First-principles data

Calculations on Ta$_2$W$_2$C$_3$Si [C2/m] with DFT (PBEsol) yield an average volume per atom of 12.1 A^3/atom.

Calculations on the (111) surface of WMo [Fd-3m] (7.3 Å film) with r2SCAN+SOC yield a calculated bandgap of 0.00 eV.